Computed values

Crystal & Symmetry & System & Theory & Remark & Result \\
\hline
monoclinic HfO2 & P21/c & Al on Hf's site next to a vacancy of O, on the O site with 4 Hf neighbours at a mean 2.20 Å, net spin 1 μB at charge 0 and 0 μB at charge -1, in a metastable form at charge 0 & HISS & the host also self-traps holes; such values missed their lab check & vertical emission energy for radiative hole capture at charge state -1 3.74 eV; optical ionization energy (vertical) for hole detrapping from charge 0 5.87 eV \\
4H-SiC & P6$_{3}$mc, No. 186 & $\mathrm{Fe_{Si}}$, at the h site of Si, total magnetic moment 4 μ_B for q = 0 and 5 μ_B for q = -1 & DFT-r2SCAN & such energies were too low in their lab check & vertical photoluminescence energy for electron capture at charge 0 1.46 eV; vertical defect-to-conduction-band transition energy, initial charge -1 2.03 eV; vertical emission energy for radiative hole capture at charge state -1 0.58 eV; optical ionization energy (vertical) for hole detrapping from charge 0 1.15 eV \\